Calculated properties

r2SCAN+rVV10 gives a neutral vacancy on the C sublattice (site 3 of 4) in GeSi$_4$C$_4$Sn [P3m1] (30-atom supercell) a density of states N(E) averaged over approximately E$_F$ ± 0.4 eV of 0.105 states/eV per atom. LDA+U gives Ba substituting for Rb in Rb2MnS2 [Ibam] (12.5% Ba) (remark: doubtful: the moment doesn't fit the electron count, so bands are partly filled on this k-mesh) a net magnetic moment of the simulation cell (spin only) of 19.11 μ_B and a largest local spin magnetic moment μ$_{spin}$ of 4.398 μ_B. DFT (PBE) gives the (100) surface plane of ordered NiGe$_{0.5}$Si$_{0.5}$ [Pmn2$_1$] (thickness t = 10.2 Å) a density of states N(E) averaged over approximately E$_F$ ± 0.2 eV of 0.393 states/eV per atom. PET-OMat-S (machine-learned potential) gives the (010) surface plane of GaAlAsSb [Cm] (thickness t = 4.2 Å) a surface energy of 0.42 J/m². DFT (PBE) gives Mn at the Mo position in TaMo intermetallic [Cmmm] (25% Mn doping) a density of states N(E) averaged over approximately E$_F$ ± 0.4 eV of 0.709 states/eV per atom. DFT (PBE) predicts that a neutral vacancy on the O sublattice (next to 1 Al) in ScBi$_2$AlO$_6$ (scandium bismuth aluminum oxide) [R3] (30-atom supercell) has a maximum change in position of a host atom of 0.394 Å. HSE03 gives a slab cut parallel to the (10$\bar{1}$0) plane of CdSe (cadmium selenide) (≈11 Å thick, Se → S substitution at the outermost Se sites) an IP of 6.22 eV. r2SCAN meta-GGA predicts that the (110) surface plane of PdF$_4$ (palladium fluoride) [I4$_1$md] (thickness t = 9.3 Å) has a CBM depth below vacuum of 8.88 eV. WC gives the (111) surface plane of Cu3Au-type Cu$_3$Pt (thickness t = 8.5 Å) (remark: doubtful: it includes the strain energy of another functional's geometry) a surface energy of 1.70 J/m². DFT (PBE) gives the (001) surface plane of CdSnO$_3$ (cadmium tin oxide) [C2/m] (thickness t = 14.1 Å) (remark: doubtful: it includes the strain energy of another functional's geometry) a surface energy of 0.80 J/m². DFT-LDA predicts that Sb substituting for Se (site 1 of 3) in SnPtSSe3 [P3m1] (1 in 12) (remark: doubtful: it includes the strain energy of another functional's geometry) has an energy of substitution of 0.22 eV. DFT (PBE) gives B at the C position (next to 4 Nb and 2 Ta) in ordered Ta$_{0.6}$Nb$_{0.4}$C [I4/mmm] (20% B doping) a lattice constant a of 3.183 Å, a lattice constant c of 22.54 Å, a ⟨d$_{NN}$⟩ (dopant site, 6-fold coordination) of 2.263 Å and a change in average atomic volume of 1.554 %. DFT-LDA gives a neutral vacancy on the Si sublattice (site 1 of 2) in YSi$_2$TaO$_8$ [I$\bar{4}$m2] (vs. pure elements, 36 atoms/cell) (remark: doubtful: it includes the strain energy of another functional's geometry) a formation energy of 11.33 eV. optB88-vdW predicts that the (11$\bar{2}$0) surface plane of MoRuN$_2$ (molybdenum ruthenium nitride) [P6$_3$/mmc] (thickness t = 5.7 Å) (remark: doubtful: it includes the strain energy of another functional's geometry) has a surface energy of 2.13 J/m². PET-MAD-S 1.6 (machine-learned potential) gives ZrTi$_2$N$_3$ (zirconium titanium nitride) [Immm] a lowest zone-center optical phonon frequency (negative if imaginary) of 183.1 cm^-1. RPBE gives the (11-20) surface of hexagonal-diamond Ge [P63/mmc] (12.2 Å film, hydrogen-capped) an IP of 4.23 eV.